Calculated properties

We ran r2SCAN+rVV10 on HfO₂:Al (Pca2₁, 12.5% cation-site substitution, 3.12% of O sites vacant for charge balance) ((111) film at -2% biaxial strain, one quasi-random Hf28Al4O62 cell, lowest unconstrained path found for polarization reversal in 32 formula units) (remark: not checked against measurements; a more distorted form of the stress-free polar phase is lower; the path passes a structure below both polar states; the saddle is unconfirmed; its saddle is one of uniform reversal) and found that its energy barrier to polarisation reversal, ΔEb is 0.5 meV per formula unit.

When ferroelectric orthorhombic (Pca2_1) ZrO₂ with 3.12% uncompensated oxygen vacancies (per O site) ((001) film at +2% biaxial strain, Zr32O62 cell, lowest unconstrained path found for polarization reversal in 32 formula units) is calculated with r2SCAN+rVV10 (remark: not checked against measurements; the path passes a structure below both polar states; a path that begins at a vacancy wasn't tried), the energy barrier to polarisation reversal, ΔEb is 19.2 meV per formula unit.

We ran HSE06 on r2SCAN+rVV10 geometries on wurtzite-structure GaN containing 8.33 at.% strontium and 8.33 at.% germanium relative to total cations (stress-free, one quasi-random Ga40Sr4Ge4N48 cell, uniform polarization reversal through the layered hexagonal structure) (remark: not checked against measurements) and found that its energy barrier to polarisation reversal, ΔEb is 461.4 meV per formula unit.

When wurtzite-structure AlN containing 16.7 at.% calcium and 16.7 at.% hafnium relative to total cations ((0001) film at +1% biaxial strain, one quasi-random Al32Ca8Hf8N48 cell, lowest unconstrained path found for polarization reversal in 48 formula units) is calculated with DFT-r2SCAN (remark: not checked against measurements), the energy barrier to polarisation reversal, ΔEb is 43.5 meV per formula unit.

We ran HSE06 on r2SCAN+rVV10 geometries on Hf₀.₅Zr₀.₅O₂:Ti (Pca2₁, Ti on 12.5% of cation sites) ((001) film at 0% biaxial strain, one quasi-random Hf14Zr14Ti4O64 cell, lowest unconstrained path found for polarization reversal in 32 formula units) (remark: not checked against measurements) and found that its energy barrier to polarisation reversal, ΔEb is 21.5 meV per formula unit.

When HfO₂:Sr (Pca2₁, 6.25% cation-site substitution, 3.12% of O sites vacant for charge balance) ((001) film at 0% biaxial strain, one quasi-random Hf30Sr2O62 cell, lowest unconstrained path found for polarization reversal in 32 formula units) is calculated with HSE06 on r2SCAN+rVV10 geometries (remark: not checked against measurements), the energy barrier to polarisation reversal, ΔEb is 30.0 meV per formula unit.

When wurtzite Zn₀.₆₇Mg₀.₃₃O with aluminum substituted on 12.5% of cation sites and a compensating cation-vacancy concentration of 6.25% of cation sites (stress-free, one quasi-random Zn23Mg16Al6O48 cell, lowest unconstrained path found for polarization reversal in 48 formula units) is calculated with DFT-PBEsol (remark: not checked against measurements), the energy barrier to polarisation reversal, ΔEb is 21.2 meV per formula unit.

We ran r2SCAN+rVV10 on polar orthorhombic (Pca21) Hf0.75Zr0.25O2 with La on 6.25% of the cation sites and compensating vacancies on 1.56% of the O sites (stress-free, one quasi-random Hf23Zr7La2O63 cell, uniform polarization reversal with oxygen crossing the cation planes, through Pbcm) (remark: not checked against measurements) and found that its energy barrier to polarisation reversal, ΔEb is 144.7 meV per formula unit, its energy offset of the reversed-polarization state from the starting state, without dopant migration is 4.8 meV per formula unit and its spontaneous polarization Ps (half the switched charge along c) is 65.9 μC/cm2.

When HfO₂:Be (Pca2₁, 3.12% cation-site substitution, 1.56% of O sites vacant for charge balance) ((111) film at -2% biaxial strain, one quasi-random Hf31BeO63 cell, lowest unconstrained path found for polarization reversal in 32 formula units) is calculated with DFT-r2SCAN (remark: not checked against measurements), the energy barrier to polarisation reversal, ΔEb is 37.5 meV per formula unit.

When polar o-HfO₂ co-doped on the cation sublattice with Y (6.25%) and Nb (6.25%) ((001) film at -2% biaxial strain, one quasi-random Hf28Y2Nb2O64 cell, lowest unconstrained path found for polarization reversal in 32 formula units) is calculated with r2SCAN+rVV10 (remark: not checked against measurements; the path passes a structure below both polar states), the energy barrier to polarisation reversal, ΔEb is 32.2 meV per formula unit.

When wurtzite Al₀.₇₅Sc₀.₂₅N with zirconium substituted on 6.25% of cation sites and a compensating cation-vacancy concentration of 2.08% of cation sites ((0001) film at 0% biaxial strain, one quasi-random Al32Sc12Zr3N48 cell, lowest unconstrained path found for polarization reversal in 48 formula units) is calculated with HSE06 on r2SCAN+rVV10 geometries (remark: not checked against measurements), the energy barrier to polarisation reversal, ΔEb is 54.2 meV per formula unit.

We ran r2SCAN+rVV10 on polar orthorhombic (Pca21) Hf0.5Zr0.5O2 with Lu on 6.25% of the cation sites and compensating vacancies on 1.56% of the O sites ((001) film at -2% biaxial strain, one quasi-random Hf15Zr15Lu2O63 cell, uniform polarization reversal with the polar and spacer layers swapping roles) (remark: not checked against measurements) and found that its energy barrier to polarisation reversal, ΔEb is 54.2 meV per formula unit, its energy offset of the reversed-polarization state from the starting state, without dopant migration is 20.1 meV per formula unit and its spontaneous polarization Ps (half the switched charge along c) is 55.0 μC/cm2.